DFT results

[LDA+U] CuSnO2 (P4mm), 2D sheet, 1 monolayer (remark: doubtful): density of states within about 0.2 eV of the Fermi energy = 0.251 states/eV per atom
[RPBE] Ta2NbC3 (0 0 1) (Immm), slab thickness = 9.5 Å: density of states within about 0.2 eV of the Fermi energy = 0.378 states/eV per atom
[DFT (LDA)] HfSeTe (P3m1), 2D sheet, layer count 4: density of states within about 0.2 eV of the Fermi energy = 0.233 states/eV per atom
[DFT (PBEsol)] Au3Ag2, thin film exposing the (001) face, ~7 Å thick ({110} of the parent cubic lattice), outermost Ag replaced by Zn: density of states within about 0.2 eV of the Fermi energy = 0.428 states/eV per atom
[PW91] TiSi (titanium monosilicide), thin film exposing the (010) face, film thickness ~13 Å: density of states within about 0.2 eV of the Fermi energy = 0.668 states/eV per atom
[PW91] rocksalt cadmium(II) oxide (0 0 1), slab thickness = 16.3 Å: density of states within about 0.2 eV of the Fermi energy = 0.043 states/eV per atom
[DFT (PBE)] MoSi3C4 (11-20) (P3m1), slab thickness = 4.7 Å: density of states within about 0.2 eV of the Fermi energy = 0.292 states/eV per atom
[DFT (PBEsol)] AuCuSn2 (Imm2), (010) surface, 15.7 Å film: density of states within about 0.2 eV of the Fermi energy = 0.433 states/eV per atom